Computed values

At the PET-OMat-S (machine-learned potential) level, the neutral Ir_Zr defect in tetragonal intermetallic Zr4MoIr3 (space group I4/mmm) (32-atom host supercell, chemical potentials taken from the elemental phases) shows a formation energy E_f of 1.93 eV.
At the DFT-PBEsol level, the neutral V_Pt defect (site 3 of 3) in monoclinic intermetallic Pt5Ag3 (space group Cm) (Pt-rich environment, 32 atoms per supercell) shows a formation energy E_f of 1.61 eV.
According to DFT-HSE06, a neutral Ga-on-La antisite in La3CoGa3Ge2 (space group P31m) (27-atom cell, from the pure elements) (remark: doubtful: it includes the strain energy of another functional's geometry) has a formation energy E_f of 2.62 eV.
At the DFT-PBEsol level, the neutral Ni_Al defect in rhombohedral intermetallic NiAl6 (space group R-3) (Ni-rich environment, 63 atoms per supercell) shows a formation energy E_f of -1.11 eV.